Relaxed structures from a DFT study of one added water molecule (whole or as two hydroxyls) in amorphous Ga-Zn oxide (Ga:Zn = 1:2)

They can include metastable forms and reference structures, such as a clean host or a free molecule. Learned potentials proposed many of the starting structures, and made any amorphous part.

A periodic cell (Ga24H2O85Zn48), relaxed in r2SCAN:
159
Lattice="12.5606 0 0 0 12.5606 0 0 0 12.5606" pbc="T T T"
Zn 10.835 9.174 0.028
O 4.482 5.886 0.076
Zn 7.951 7.218 0.31
Zn 3.916 9.916 0.354
O 2.058 10.639 0.482
O 12.398 3.696 0.589
Zn 5.22 12.537 0.575
Ga 5.875 4.87 0.772
O 3.577 0.92 1.039
Ga 8.101 11.749 0.977
O 0.301 0.295 1.111
O 9.419 8.245 1.073
O 10.126 5.211 1.204
Zn 2.814 6.464 1.151
Zn 0.935 9.263 1.315
Ga 3.53 2.715 1.443
O 6.845 0.454 1.462
O 3.744 8.165 1.543
Ga 11.366 11.795 1.465
O 11.619 9.96 1.635
Zn 0.254 2.11 1.692
O 6.822 6.17 1.693
O 7.312 10.257 1.712
Zn 2.236 12.176 1.698
O 9.636 12.247 1.85
H 9.537 4.758 1.88
Zn 5.631 7.771 1.943
O 5.027 3.73 2.032
O 4.349 10.867 2.083
Zn 11.778 4.569 2.282
Zn 10.257 6.97 2.275
O 2.034 2.88 2.465
O 2.039 5.904 2.775
Zn 8.474 9.149 2.764
Ga 5.945 10.499 2.908
O 11.546 2.719 3.009
Zn 3.139 9.287 3.038
O 1.185 8.906 3.151
Zn 6.858 0.826 3.35
O 9.095 4.52 3.403
Zn 7.777 5.913 3.444
O 11.679 6.188 3.372
Zn 11.915 9.719 3.53
Ga 2.175 4.315 3.607
O 6.022 8.761 3.566
O 11.736 11.78 3.598
O 2.268 12.244 3.63
O 8.87 7.495 3.679
Zn 9.718 2.776 3.839
Zn 0.837 7.096 3.82
Ga 5.436 3.75 3.887
Zn 9.739 12 3.869
O 8.732 1.14 4.231
O 8.733 10.419 4.296
O 6.013 11.762 4.267
O 5.803 2.058 4.379
O 3.748 4.085 4.601
O 6.432 5.119 4.551
Zn 3.92 11.738 4.557
Ga 0.724 12.127 4.579
Zn 10.319 5.388 4.745
Zn 12.344 2.664 4.804
O 3.542 9.809 4.821
O 1.014 4.118 4.955
O 11.263 8.991 5.102
H 3.541 3.515 5.411
O 10.749 3.558 5.446
Zn 9.391 8.466 5.366
Zn 5.114 8.79 5.351
O 0.545 1.091 5.627
Zn 7.371 10.933 5.617
O 4.531 7.002 5.664
O 1.328 7.281 5.712
O 0.948 10.763 5.872
Zn 8.123 1.393 5.979
Ga 5.89 5.939 6.114
Zn 2.142 9.257 6.082
Zn 5.131 1.631 6.188
Zn 0.753 5.491 6.153
O 9.884 6.631 6.174
Ga 11.911 10.053 6.421
O 4.021 12.521 6.41
O 3.511 2.628 6.742
O 5.861 10.064 6.709
Zn 2.267 1.163 6.752
Zn 3.009 6.906 6.78
O 11.009 11.645 6.75
O 8.721 9.539 6.937
O 8.173 12.292 7.009
O 6.786 2.027 7.132
O 7.062 7.016 7.109
O 8.638 4.276 7.196
Zn 11.885 0.749 7.282
Zn 10.579 3.815 7.321
O 5.482 4.547 7.274
Zn 11.289 7.121 7.504
Ga 8.64 6.096 7.567
Ga 9.446 11.116 7.573
Ga 4.817 11.316 7.622
O 2.462 5.228 7.695
O 12.127 5.278 7.683
O 3.061 8.643 7.658
O 11.854 8.924 7.876
Zn 7.138 9.023 7.887
Ga 7.05 3.723 8.016
Ga 3.828 3.979 7.965
O 1.068 0.766 8.21
O 10.836 2.13 8.19
Zn 7.44 0.843 8.779
O 9.822 6.782 8.781
Ga 0.983 5.282 8.913
O 6.089 12.005 8.872
O 3.621 11.303 9.091
O 7.347 5.312 9.193
Zn 1.774 11.839 9.248
Zn 6.278 6.859 9.338
O 10.097 10.844 9.288
Zn 2.95 7.996 9.402
Ga 11.524 9.646 9.534
O 7.242 2.75 9.597
O 1.181 6.982 9.619
Zn 0.712 1.998 9.696
O 4.141 3.616 9.711
O 6.68 8.709 9.681
O 8.991 0.685 10.041
Ga 10.216 2.057 9.952
O 1.132 3.846 10.007
O 4.442 6.634 9.996
O 0.527 10.518 9.981
Ga 4.917 11.936 10.289
Zn 5.623 2.727 10.647
Ga 10.053 6.849 10.563
Ga 7.979 4.439 10.732
O 1.714 0.523 10.825
O 11.737 1.627 10.848
O 9.649 3.623 10.774
O 10.627 8.61 10.769
Ga 9.604 11.723 10.847
Zn 3.609 4.951 11.009
O 4.945 0.999 11.172
O 11.541 5.924 11.187
O 3.314 8.728 11.249
Zn 6.81 9.741 11.322
Zn 1.592 9.751 11.341
O 8.583 6.159 11.425
Ga 0.554 6.849 11.366
Zn 0.02 0.067 11.647
Zn 3.103 1.452 11.603
Ga 4.68 7.506 11.634
O 5.234 10.963 11.824
O 8.184 11.071 11.808
O 6.593 3.977 11.931
Zn 1.262 3.983 11.972
O 11.025 11.457 12.024
Zn 10.841 4.314 12.118
O 1.927 5.85 12.077
O 3.116 3.294 12.29
O 0.369 8.415 12.261
O 6.188 8.195 12.463

A periodic cell (Ga24H2O85Zn48), relaxed in HSE06:
159
Lattice="12.5606 0 0 0 12.5606 0 0 0 12.5606" pbc="T T T"
Zn 10.827 9.16 0.033
O 4.482 5.88 0.083
Zn 7.946 7.212 0.307
Zn 3.912 9.94 0.35
Zn 5.255 0.036 0.512
O 2.052 10.645 0.485
O 12.394 3.696 0.588
Ga 5.872 4.866 0.773
O 3.594 0.924 1.03
Ga 8.103 11.75 0.977
O 0.292 0.298 1.119
O 9.413 8.239 1.078
O 10.109 5.202 1.209
Zn 2.813 6.453 1.159
Zn 0.92 9.281 1.31
Ga 3.53 2.714 1.438
O 6.855 0.461 1.452
O 3.744 8.156 1.52
Ga 11.363 11.791 1.454
O 11.61 9.963 1.636
Zn 0.246 2.116 1.695
O 6.814 6.166 1.688
O 7.308 10.269 1.714
Zn 2.254 12.183 1.703
O 9.64 12.247 1.84
H 9.525 4.754 1.887
Zn 5.625 7.773 1.937
O 5.025 3.725 2.029
O 4.326 10.839 2.103
Zn 11.76 4.563 2.277
Zn 10.238 6.956 2.285
O 2.041 2.874 2.462
O 2.045 5.883 2.779
Zn 8.47 9.152 2.768
Ga 5.938 10.502 2.9
O 11.543 2.718 3.012
Zn 3.139 9.294 3.024
O 1.188 8.891 3.135
Zn 6.858 0.826 3.348
O 9.09 4.522 3.401
Zn 7.765 5.907 3.44
O 11.675 6.18 3.369
Zn 11.948 9.734 3.538
Ga 2.179 4.299 3.609
O 6.019 8.766 3.555
O 11.742 11.78 3.603
O 2.262 12.247 3.636
O 8.858 7.491 3.681
Zn 9.716 2.779 3.831
Zn 0.84 7.082 3.812
Ga 5.433 3.748 3.883
Zn 9.74 12.003 3.855
O 8.729 1.143 4.23
O 8.733 10.425 4.29
O 6.014 11.76 4.255
O 5.802 2.063 4.371
O 3.749 4.072 4.6
O 6.424 5.111 4.554
Zn 3.917 11.728 4.559
Ga 0.723 12.13 4.585
Zn 10.318 5.382 4.745
Zn 12.341 2.669 4.806
O 3.536 9.8 4.819
O 1.018 4.11 4.951
O 11.261 9.004 5.099
Zn 5.109 8.789 5.339
H 3.549 3.514 5.413
O 10.74 3.55 5.449
Zn 9.4 8.462 5.363
O 0.543 1.09 5.628
Zn 7.376 10.93 5.614
O 4.553 6.999 5.678
O 1.338 7.261 5.7
O 0.936 10.753 5.862
Zn 8.14 1.384 5.988
Ga 5.902 5.931 6.121
Zn 2.138 9.252 6.081
Zn 5.139 1.642 6.184
Zn 0.79 5.47 6.169
O 9.886 6.627 6.177
Ga 11.903 10.053 6.424
O 4.029 12.528 6.404
O 3.517 2.638 6.745
O 5.855 10.069 6.706
Zn 2.272 1.173 6.751
Zn 3.017 6.908 6.769
O 11.012 11.639 6.776
O 8.717 9.544 6.931
O 8.182 12.287 7.011
O 6.797 2.034 7.127
O 7.073 7.005 7.11
O 8.643 4.281 7.216
Zn 11.893 0.747 7.289
Zn 10.584 3.813 7.324
O 5.491 4.546 7.282
Zn 11.289 7.116 7.508
Ga 8.646 6.097 7.567
Ga 9.446 11.108 7.58
Ga 4.82 11.327 7.612
O 2.469 5.228 7.7
O 12.144 5.281 7.684
O 3.048 8.632 7.66
O 11.843 8.927 7.876
Zn 7.129 9.014 7.871
Ga 7.057 3.724 8.022
Ga 3.836 3.982 7.967
O 1.077 0.774 8.209
O 10.845 2.134 8.201
Zn 7.44 0.843 8.776
O 9.828 6.763 8.785
Ga 0.99 5.283 8.917
O 6.081 12.013 8.865
O 3.62 11.318 9.075
O 7.341 5.305 9.208
O 10.088 10.832 9.295
Zn 1.766 11.844 9.257
Zn 6.289 6.861 9.37
Zn 2.959 7.989 9.406
Ga 11.523 9.647 9.534
O 7.239 2.745 9.595
O 1.187 6.973 9.63
Zn 0.701 2.002 9.693
O 4.141 3.627 9.712
O 6.704 8.711 9.675
O 9 0.679 10.034
Ga 10.212 2.057 9.956
O 1.134 3.85 10.006
O 4.449 6.646 10.023
O 0.531 10.504 9.974
Ga 4.909 11.938 10.272
Zn 5.624 2.739 10.641
Ga 10.057 6.847 10.562
Ga 7.979 4.439 10.738
O 1.708 0.534 10.827
O 11.731 1.641 10.848
O 9.636 3.612 10.787
O 10.636 8.603 10.767
Ga 9.603 11.721 10.847
Zn 3.61 4.961 11.011
O 4.939 1.003 11.153
O 11.539 5.925 11.192
O 3.314 8.742 11.248
Zn 6.804 9.745 11.317
O 8.59 6.159 11.422
Ga 0.552 6.846 11.369
Zn 1.581 9.742 11.351
Zn 3.101 1.461 11.597
Zn 0.012 0.099 11.663
Ga 4.657 7.513 11.664
O 5.232 10.981 11.811
O 8.184 11.079 11.81
O 6.597 3.976 11.938
Zn 1.257 3.993 11.972
O 11.023 11.467 12.02
Zn 10.831 4.317 12.122
O 1.924 5.854 12.081
O 3.108 3.294 12.294
O 0.365 8.404 12.266
O 6.183 8.195 12.457

A periodic cell (Ga24O84Zn48), relaxed in r2SCAN:
156
Lattice="12.5606 0 0 0 12.5606 0 0 0 12.5606" pbc="T T T"
O 4.521 5.947 0.07
Zn 10.889 9.03 0.07
Zn 7.928 7.261 0.33
Zn 3.907 9.957 0.331
O 2.047 10.697 0.443
Zn 5.223 0.048 0.519
O 12.286 3.796 0.663
Ga 5.889 4.894 0.767
O 3.575 0.961 1.029
Ga 8.114 11.745 0.995
O 0.296 0.409 1.129
O 9.503 8.086 1.072
Zn 2.871 6.523 1.18
Zn 0.936 9.355 1.313
Ga 11.352 11.876 1.415
O 6.829 0.434 1.467
Ga 3.577 2.746 1.491
O 3.771 8.226 1.562
O 11.598 10.034 1.574
O 6.826 6.195 1.717
O 7.337 10.261 1.745
Zn 2.227 12.225 1.675
Zn 0.344 2.21 1.807
O 9.629 12.307 1.851
O 5.102 3.72 2.006
Zn 5.64 7.804 1.959
O 4.301 10.911 2.053
Zn 11.473 4.543 2.324
O 2.084 2.948 2.507
Zn 10.292 7.218 2.513
O 2.015 5.919 2.722
Ga 5.901 10.602 2.855
O 11.529 2.669 3.038
Zn 3.106 9.337 3.033
O 9.483 4.68 3.079
O 1.149 8.953 3.141
Zn 8.201 9.181 3.079
Zn 6.799 0.91 3.335
Zn 7.921 5.817 3.346
O 11.681 6.255 3.313
Zn 11.882 9.783 3.494
O 6.071 8.857 3.555
O 11.713 11.814 3.59
O 2.231 12.252 3.605
Ga 2.305 4.392 3.692
Zn 9.696 2.853 3.796
Zn 0.891 7.102 3.784
O 8.811 7.533 3.804
Ga 5.373 3.842 3.92
Zn 9.716 12.083 3.856
O 8.693 1.248 4.207
O 5.952 11.829 4.241
O 5.737 2.115 4.359
O 8.673 10.568 4.392
Zn 3.879 11.777 4.55
O 3.831 4.371 4.628
O 6.646 5.045 4.561
Ga 0.7 12.15 4.573
Zn 12.356 2.716 4.819
Zn 10.438 5.455 4.778
O 3.54 9.829 4.808
O 0.922 4.245 4.852
O 11.215 9.006 5.048
Zn 5.137 8.858 5.343
O 10.71 3.609 5.413
Zn 9.392 8.44 5.508
O 0.534 1.114 5.628
O 4.646 7.055 5.636
Zn 7.283 11.071 5.641
O 1.384 7.297 5.679
O 0.921 10.763 5.85
Zn 8.092 1.45 5.965
Ga 5.97 5.93 6.046
Zn 5.027 1.753 6.142
Zn 2.134 9.265 6.07
Zn 0.86 5.495 6.198
O 9.919 6.614 6.234
Ga 11.887 10.036 6.39
O 3.957 12.522 6.385
Zn 3.099 6.921 6.709
O 5.843 10.126 6.716
O 10.987 11.626 6.732
Zn 2.235 1.145 6.798
O 3.507 2.506 7.039
O 8.73 9.526 7.01
O 8.168 12.338 7.023
O 6.739 2.055 7.1
O 7.089 7.025 7.128
Zn 11.849 0.733 7.234
O 8.631 4.281 7.212
Zn 10.571 3.841 7.299
O 5.498 4.607 7.279
Ga 8.641 6.089 7.641
Zn 11.325 7.078 7.575
O 3.088 8.649 7.63
Ga 9.427 11.133 7.574
Ga 4.744 11.359 7.615
O 2.469 5.281 7.709
O 12.172 5.253 7.701
Ga 3.841 4.018 7.949
O 11.82 8.913 7.851
Zn 7.099 9.064 7.889
Ga 7.032 3.731 8.009
O 10.755 2.099 8.085
O 0.971 0.807 8.243
Zn 7.366 0.861 8.733
O 9.868 6.713 8.849
O 6.038 12.011 8.861
Ga 1.018 5.319 8.951
O 3.548 11.37 9.1
O 7.353 5.347 9.209
Zn 6.224 6.867 9.241
O 10.1 10.853 9.294
Zn 1.691 11.898 9.3
Zn 2.939 8.043 9.386
Ga 11.508 9.632 9.519
O 7.201 2.748 9.58
O 1.157 7.034 9.634
Zn 0.739 2.124 9.65
O 4.12 3.723 9.735
O 6.64 8.718 9.679
Ga 10.105 2.06 9.813
O 0.531 10.473 9.935
O 8.946 0.672 10.001
O 4.426 6.693 9.976
O 1.032 3.951 10.156
Ga 4.87 11.977 10.276
Zn 5.585 2.786 10.625
O 9.638 3.684 10.573
Ga 10.073 6.803 10.637
Ga 7.978 4.48 10.743
O 1.635 0.67 10.826
O 11.666 1.972 10.833
O 10.638 8.59 10.783
Ga 9.595 11.741 10.842
Zn 3.6 5.03 11.022
O 4.901 1.046 11.155
O 11.561 5.896 11.284
O 3.319 8.766 11.252
Zn 1.576 9.772 11.331
Zn 6.806 9.78 11.292
Ga 0.561 6.867 11.389
O 8.629 6.114 11.536
Zn 3.075 1.526 11.618
Zn 11.289 3.931 11.552
Ga 4.715 7.559 11.603
Zn 12.507 0.388 11.696
O 5.236 11.007 11.804
O 8.21 11.059 11.827
O 6.601 3.994 11.924
O 11.04 11.716 11.992
O 1.975 5.926 12.088
Zn 1.325 4.098 12.23
O 3.117 3.351 12.345
O 0.369 8.427 12.29
O 6.208 8.242 12.468

A periodic cell (Ga24H2O85Zn48), relaxed in r2SCAN:
159
Lattice="12.5606 0 0 0 12.5606 0 0 0 12.5606" pbc="T T T"
O 4.509 5.932 0.208
Zn 7.943 7.345 0.25
Zn 3.896 10.053 0.344
Zn 1.373 4.189 0.422
Zn 5.254 0.198 0.493
O 2.039 10.771 0.455
O 12.044 3.844 0.599
H 8.124 3.199 0.704
Ga 5.986 4.93 0.734
O 0.254 0.379 1.048
O 9.463 8.262 1.025
Ga 8.116 11.653 0.976
O 3.616 1.027 1.155
H 7.874 1.736 1.182
O 8.534 2.49 1.228
Zn 0.996 9.335 1.283
O 6.916 0.467 1.421
Zn 2.899 6.499 1.434
Ga 11.354 11.818 1.361
Zn 12.534 2.159 1.613
O 3.775 8.214 1.608
O 11.653 9.999 1.583
O 6.899 6.27 1.663
O 7.249 10.239 1.735
Zn 2.215 12.292 1.697
Ga 3.622 2.786 1.756
O 9.63 12.19 1.85
O 5.498 3.558 1.859
Zn 5.658 7.802 1.964
O 4.243 10.866 2.13
O 1.691 3.095 2.164
Zn 11.22 4.586 2.205
Zn 10.315 7.331 2.386
Ga 5.846 10.516 2.9
O 11.311 2.698 2.984
O 2.126 5.835 3.037
Zn 8.234 9.168 2.981
Zn 9.35 2.706 3.108
O 1.189 8.855 3.112
Zn 3.099 9.357 3.095
O 9.343 4.672 3.154
O 11.631 6.261 3.158
Zn 6.871 0.791 3.357
Zn 7.829 5.9 3.372
Zn 11.979 9.788 3.488
O 3.769 3.295 3.643
O 6.052 8.794 3.612
O 11.769 11.804 3.574
O 2.255 12.354 3.643
Ga 2.137 4.137 3.686
O 8.858 7.537 3.738
Ga 5.566 3.683 3.752
Zn 0.801 7.066 3.866
Zn 9.787 12.019 3.883
O 8.769 1.174 4.157
O 6.018 11.792 4.207
O 8.727 10.478 4.368
O 6.146 2.141 4.523
O 6.381 5.168 4.463
Zn 3.918 11.864 4.575
Ga 0.713 12.216 4.592
Zn 12.129 2.702 4.692
Zn 10.286 5.572 4.704
O 3.576 9.907 4.861
O 11.301 9.054 5.052
O 1.329 3.642 5.223
Zn 9.425 8.571 5.433
Zn 5.08 8.78 5.405
O 0.325 1.163 5.577
O 11.232 4.139 5.586
Zn 7.319 11.006 5.627
O 4.413 6.993 5.663
O 0.971 6.884 5.765
Zn 8.031 1.5 5.865
O 0.975 10.874 5.907
Zn 0.377 5.103 6.098
Ga 5.853 5.996 6.067
Zn 5.102 1.767 6.222
O 9.935 6.763 6.178
O 4.276 12.556 6.345
Zn 2.398 9.744 6.393
Ga 11.947 10.08 6.402
Zn 1.881 2.012 6.523
Zn 2.719 6.898 6.61
O 5.874 10.079 6.732
O 11.013 11.661 6.7
O 7.089 7.103 6.935
O 8.15 12.363 6.939
O 3.577 2.629 7.01
O 8.752 9.581 6.999
O 8.655 4.404 7.096
O 6.821 2.111 7.174
Zn 11.833 0.778 7.287
O 5.512 4.639 7.292
Zn 10.557 3.925 7.389
Ga 8.653 6.231 7.539
Zn 11.405 7.144 7.494
Ga 9.434 11.2 7.529
O 3.006 8.559 7.647
Ga 4.948 11.454 7.628
O 2.503 5.281 7.825
O 12.109 5.292 7.907
Zn 7.144 9.004 7.861
O 11.934 8.988 7.877
O 10.585 2.093 7.994
Ga 7.103 3.825 7.969
Ga 3.884 4.08 8.069
O 1.022 1.109 8.15
Zn 7.453 0.942 8.726
O 9.859 6.891 8.758
Ga 1.043 5.362 8.991
O 3.629 11.466 9.044
O 6.146 12.074 8.952
O 7.411 5.473 9.124
Zn 1.817 12.162 9.143
O 10.144 10.999 9.243
Zn 3.02 7.993 9.43
Zn 6.241 6.901 9.468
Ga 11.579 9.799 9.494
O 7.296 2.907 9.586
Zn 0.823 2.234 9.719
O 6.651 8.754 9.658
Ga 10.137 2.084 9.798
O 1.296 7.031 9.756
O 4.13 3.739 9.854
O 0.568 10.757 9.913
O 8.915 0.753 10.091
O 4.428 6.675 10.132
O 0.921 4.054 10.28
Ga 4.88 12.096 10.291
O 9.802 3.805 10.405
Ga 10.12 6.955 10.537
Ga 8.123 4.573 10.629
O 11.703 1.851 10.749
Zn 5.694 2.879 10.657
O 10.659 8.747 10.711
O 1.751 0.755 10.818
Ga 9.572 11.768 10.825
O 4.928 1.159 11.202
Zn 3.479 4.976 11.197
Zn 11.569 4.075 11.267
O 11.562 6.074 11.289
O 3.328 8.845 11.288
Zn 6.727 9.816 11.264
Zn 1.606 9.909 11.264
O 8.67 6.246 11.433
Ga 0.614 6.913 11.466
Zn 0.01 0.243 11.551
Zn 3.089 1.694 11.73
Ga 4.609 7.561 11.765
O 8.198 11.034 11.799
O 5.223 11.112 11.827
O 6.817 4.079 11.915
O 11.035 11.623 11.962
O 0.408 8.56 12.201
O 1.904 5.952 12.374
O 6.172 8.279 12.464
O 3.183 3.444 12.552
Zn 10.906 9.154 12.553

A periodic cell (Ga24H2O85Zn48), relaxed in HSE06:
159
Lattice="12.5606 0 0 0 12.5606 0 0 0 12.5606" pbc="T T T"
O 3.179 3.443 0
Zn 10.918 9.101 0
O 4.518 5.931 0.203
Zn 7.946 7.333 0.247
Zn 3.89 10.062 0.332
Zn 1.375 4.195 0.445
Zn 5.265 0.212 0.474
O 2.034 10.773 0.455
O 12.047 3.845 0.605
H 8.098 3.175 0.677
Ga 5.987 4.928 0.734
O 9.48 8.221 1.008
Ga 8.114 11.646 0.979
O 0.235 0.381 1.059
O 3.622 1.029 1.151
H 7.866 1.724 1.18
O 8.513 2.483 1.215
Zn 0.983 9.351 1.278
Ga 11.343 11.807 1.331
O 6.918 0.458 1.422
Zn 2.908 6.498 1.427
Zn 12.526 2.163 1.629
O 3.78 8.211 1.592
O 11.646 10.001 1.578
O 6.894 6.269 1.659
O 7.249 10.238 1.743
Zn 2.22 12.294 1.704
Ga 3.621 2.783 1.753
O 9.63 12.181 1.841
O 5.495 3.565 1.859
Zn 5.66 7.812 1.949
O 4.237 10.859 2.124
O 1.692 3.082 2.168
Zn 11.216 4.586 2.207
Zn 10.286 7.325 2.416
Ga 5.838 10.528 2.891
O 11.306 2.706 2.995
O 2.122 5.813 3.012
Zn 8.19 9.179 3.038
Zn 9.346 2.711 3.09
O 1.194 8.851 3.099
Zn 3.102 9.358 3.083
O 9.336 4.678 3.157
O 11.626 6.258 3.157
Zn 6.87 0.791 3.362
Zn 7.816 5.896 3.37
Zn 12.009 9.806 3.493
O 3.77 3.3 3.627
O 6.046 8.808 3.602
O 11.772 11.802 3.589
Ga 5.562 3.682 3.748
Ga 2.14 4.129 3.681
O 8.838 7.54 3.749
O 2.248 12.348 3.651
Zn 0.809 7.055 3.842
Zn 9.79 12.026 3.87
O 8.765 1.184 4.151
O 6.011 11.792 4.2
O 8.719 10.5 4.379
O 6.138 2.147 4.518
O 6.372 5.161 4.466
Zn 3.914 11.858 4.584
Ga 0.71 12.218 4.601
Zn 12.134 2.708 4.698
Zn 10.295 5.567 4.707
O 3.574 9.901 4.855
O 11.295 9.07 5.046
O 1.335 3.641 5.216
Zn 9.436 8.567 5.446
Zn 5.077 8.783 5.402
O 0.327 1.165 5.579
O 11.243 4.144 5.593
Zn 7.314 11.02 5.635
O 1.002 6.87 5.735
O 4.432 6.993 5.667
Zn 8.045 1.5 5.87
O 0.965 10.865 5.903
Zn 0.389 5.106 6.098
Ga 5.859 5.988 6.072
Zn 5.109 1.774 6.227
O 9.931 6.757 6.182
O 4.285 -0.001 6.346
Zn 2.386 9.726 6.375
Ga 11.937 10.083 6.402
Zn 1.886 2.013 6.532
Zn 2.732 6.888 6.608
O 5.867 10.088 6.734
O 11.018 11.66 6.729
O 7.09 7.093 6.942
O 8.162 12.367 6.943
O 3.582 2.637 7.015
O 8.75 9.588 6.999
O 8.657 4.405 7.107
O 6.832 2.118 7.171
Zn 11.839 0.784 7.291
O 5.518 4.638 7.299
Zn 10.564 3.933 7.391
Ga 8.651 6.226 7.54
Zn 11.39 7.145 7.508
Ga 9.435 11.197 7.536
O 2.996 8.553 7.642
Ga 4.947 11.463 7.629
O 2.512 5.278 7.831
O 12.123 5.306 7.902
Zn 7.138 9.005 7.851
O 11.919 8.992 7.873
O 10.601 2.106 8.005
Ga 7.108 3.825 7.974
Ga 3.891 4.081 8.074
O 1.029 1.111 8.152
Zn 7.455 0.945 8.724
O 9.851 6.876 8.762
O 6.141 12.084 8.948
Ga 1.05 5.367 8.987
O 3.632 11.483 9.04
O 7.407 5.464 9.132
Zn 1.809 12.161 9.16
O 10.131 10.983 9.251
Zn 3.029 7.983 9.424
Zn 6.252 6.904 9.478
Ga 11.576 9.799 9.492
O 7.294 2.904 9.585
Zn 0.819 2.236 9.719
O 6.667 8.754 9.653
Ga 10.136 2.091 9.8
O 1.305 7.024 9.763
O 4.137 3.748 9.857
O 0.573 10.733 9.904
O 8.929 0.751 10.077
O 4.438 6.683 10.14
O 0.922 4.06 10.264
Ga 4.881 12.101 10.284
O 9.793 3.8 10.417
Ga 10.122 6.95 10.536
Ga 8.123 4.572 10.632
Zn 5.698 2.885 10.658
O 10.673 8.736 10.706
O 1.744 0.768 10.824
O 11.699 1.876 10.75
Ga 9.568 11.769 10.823
O 4.928 1.16 11.194
Zn 3.478 4.977 11.203
Zn 11.57 4.072 11.271
O 11.564 6.072 11.283
O 3.33 8.846 11.287
Zn 6.727 9.818 11.258
Zn 1.594 9.893 11.272
O 8.669 6.245 11.421
Ga 0.617 6.899 11.464
Zn 0.002 0.288 11.573
Zn 3.097 1.695 11.731
Ga 4.604 7.564 11.771
O 8.198 11.044 11.801
O 5.222 11.118 11.815
O 6.829 4.075 11.925
O 11.033 11.652 11.949
O 0.41 8.538 12.21
O 1.905 5.947 12.374
O 6.173 8.275 12.454
